r2SCAN meta-GGA gives MgTa2C(0001) surface in P-3m1 a work function of 4.00 eV.
DFT (PBEsol) gives ThRuZnH2(10-10) surface in P63/mmc a work function of 4.00 eV.
r2SCAN meta-GGA predicts that A15 Mo3Ga(310) surface in Pm-3n has a work function of 4.39 eV.
r2SCAN meta-GGA gives Li2Nd2Ge3(112) surface in Cmcm a work function of 3.53 eV.
r2SCAN meta-GGA predicts that Sc2Hf3Ge4(100) surface in Pnma has a work function of 3.66 eV.
r2SCAN meta-GGA gives TiNiCu2(100) surface in Pmmn (non-spin-polarized) a work function of 4.56 eV.
r2SCAN meta-GGA predicts that Ba2Ir5Ga2(10-17) surface in R-3m has a work function of 3.21 eV.
r2SCAN meta-GGA predicts that the (11-22) surface of Zr5Pb3O in P63/mcm has a work function of 3.74 eV.
r2SCAN meta-GGA predicts that Pt8Ge(411) surface in I4/mmm has a work function of 5.41 eV.
r2SCAN meta-GGA predicts that TaNbW2(331) surface in Fm-3m has a work function of 4.36 eV.
r2SCAN meta-GGA gives CaThSi2(11-1) surface in C2/c a work function of 3.10 eV.
r2SCAN meta-GGA predicts that Sc2Ir3Ga(131) surface in Cmmm has a work function of 4.34 eV.
r2SCAN meta-GGA gives HfMo(210) surface in Pm-3m a work function of 3.84 eV.
r2SCAN meta-GGA predicts that Zr6Ru6OsAl(21-30) surface in R-3 has a work function of 3.56 eV.
r2SCAN meta-GGA gives Ba2NiGe2(20-1) surface in C2/m (non-spin-polarized) a work function of 1.65 eV.
rev-vdW-DF2 predicts that ZrTiSe4(001) surface in P2/m has a work function of 5.61 eV.
r2SCAN meta-GGA gives the (112) surface of TiPdSi in Pnma a work function of 4.53 eV.
r2SCAN meta-GGA predicts that V4Mn2CoSi(01-15) surface in R-3m has a work function of 4.10 eV.
r2SCAN meta-GGA gives Mn3Ga4(010) surface in C2/m a work function of 4.40 eV.
r2SCAN meta-GGA gives Pd3Au3Zn2Al4(01-14) surface in P-3m1 a work function of 4.77 eV.
r2SCAN meta-GGA gives the (112) surface of MnGaAl2 in I4/mmm a work function of 4.26 eV.
r2SCAN meta-GGA gives Cu2TiTeS2(0001) surface in P-3m1 a work function of 5.54 eV.
r2SCAN meta-GGA gives the (013) surface of ZrCuGe in Pnma a work function of 4.10 eV.
r2SCAN+rVV10 predicts that famatinite Cu3SbS4(102) surface has a work function of 5.41 eV.
DFT-LDA predicts that MAB phase Mo2AlB2(041) surface has a work function of 4.83 eV.
r2SCAN meta-GGA gives the (001) surface of Ni3Pd2Ag in P-1 a work function of 5.05 eV.
r2SCAN+rVV10 gives LaRu2B2(110) surface in Fddd a work function of 4.26 eV.
DFT (PBEsol) predicts that the (10-10) surface of nickeline (NiAs) in P63/mmc (no spin) has a work function of 4.86 eV.
r2SCAN meta-GGA predicts that Hf3O(110) surface in Cmmm has a work function of 3.57 eV.
r2SCAN meta-GGA predicts that YPt12Zn3(111) surface in Im-3m has a work function of 4.85 eV.
r2SCAN meta-GGA gives PdPtIn2(10-10) surface in P-3m1 a work function of 4.01 eV.
r2SCAN meta-GGA gives marcasite-type NiAs2(101) surface (non-spin-polarized) a work function of 5.09 eV.